1. monoclinic PbSnS$_2$ (P2$_1$/m): PET-OMAD-S (machine-learned potential) (remark: doubtful: it includes the strain energy of another functional's geometry) E − E(Pmc21 ordering) 8.577 meV per atom